Within one-shot HSE06 on r2SCAN+rVV10 orbitals and geometries, a slab model of the orthorhombic Pca21 Hf₀.₅Zr₀.₅O₂ (001) surface (free-standing, 6 cation layers) (polar axis c, Hf and Zr in alternate planes, 1×2 cell, with 2 × (OH⁻ added on the positive face and H⁺ added on the negative face), doped with 1 Ta for Hf and 1 N for O per 53 Å² cell, dopants in the outermost cation layer at the polarization's positive face) (remark: the same calculation in r2SCAN+rVV10 missed its lab check; includes a lasting rearrangement of the host) is found to have a segregation energy from the film's middle (negative if favorable) of -1.388 eV per Ta.